First-principles data

Formula  Symmetry  Theory  Remark  Result
MoMnSb2  Cm  r²SCAN+rVV10  the magnetic order is undecided  maximum magnetic moment on an individual atom 3.98 μ_B; μ$_{0M}$ 0.44 T; abs((N_↑ − N_↓)/(N_↑ + N_↓)) at E$_{F}$ 1 %; energy of the lowest non-ferromagnetic order relative to the ferromagnetic state -3 meV per magnetic atom
LuNiO$_{2}$  P2$_{1}$/m, No. 11  r²SCAN+U  the magnetic order is undecided  maximum magnetic moment on an individual atom 1.07 μ_B; μ$_{0M}$ 0.20 T; energy of the lowest non-ferromagnetic order relative to the ferromagnetic state 0.0 meV per magnetic atom
S$_{5}$SiTi$_{2}$  R$\bar{3}$m, No. 166  r²SCAN+rVV10  -  maximum magnetic moment on an individual atom 0.39 μ_B; μ$_{0M}$ 0.00 T; abs((N_↑ − N_↓)/(N_↑ + N_↓)) at E$_{F}$ 0.00 %; energy of the lowest non-ferromagnetic order relative to the ferromagnetic state -4 meV per magnetic atom
Lu3InC  Cmcm, orthorhombic  r2SCAN meta-GGA  -  maximum magnetic moment on an individual atom 0.13 μ_B; μ$_{0M}$ 0.10 T; abs((N_↑ − N_↓)/(N_↑ + N_↓)) at E$_{F}$ 3 %
Ni2SeS  R3m  r²SCAN+rVV10  -  maximum magnetic moment on an individual atom 0.41 μ_B; μ$_{0M}$ 0.01 T; abs((N_↑ − N_↓)/(N_↑ + N_↓)) at E$_{F}$ 4 %
Co$_{3}$Fe  P$\bar{6}$m2, No. 187  r2SCAN meta-GGA  -  maximum magnetic moment on an individual atom 2.82 μ_B; μ$_{0M}$ 2.13 T; abs((N_↑ − N_↓)/(N_↑ + N_↓)) at E$_{F}$ 70 %; energy of the lowest non-ferromagnetic order relative to the ferromagnetic state 118 meV per magnetic atom
RuIrTeO6  P21  r²SCAN+rVV10  -  maximum magnetic moment on an individual atom 0.83 μ_B; μ$_{0M}$ 0.00 T; abs((N_↑ − N_↓)/(N_↑ + N_↓)) at E$_{F}$ 0.00 %
Cu$_{2}$F$_{2}$O$_{4}$Se  Ccce, No. 68  r²SCAN+rVV10  -  maximum magnetic moment on an individual atom 0.69 μ_B; μ$_{0M}$ 0.00 T; energy of the lowest non-ferromagnetic order relative to the ferromagnetic state -28.1 meV per magnetic atom
GeNiO$_{5}$Ru  P$\bar{1}$, No. 2  r²SCAN+U  -  maximum magnetic moment on an individual atom 1.69 μ_B
GaMoO$_{2}$  P2/m, No. 10  r2SCAN meta-GGA  -  maximum magnetic moment on an individual atom 0.38 μ_B; μ$_{0M}$ 0.00 T; energy of the lowest non-ferromagnetic order relative to the ferromagnetic state -27 meV per magnetic atom
In$_{3}$MoO$_{6}$  R3, No. 146  HSEsol  -  maximum magnetic moment on an individual atom 1.69 μ_B; μ$_{0M}$ 0.00 T; energy of the lowest non-ferromagnetic order relative to the ferromagnetic state -7 meV per magnetic atom
AuFeS$_{4}$Sr$_{2}$  Pmm2, No. 25  r2SCAN meta-GGA  -  maximum magnetic moment on an individual atom 3.60 μ_B; μ$_{0M}$ 0.00 T; energy of the lowest non-ferromagnetic order relative to the ferromagnetic state -225 meV per magnetic atom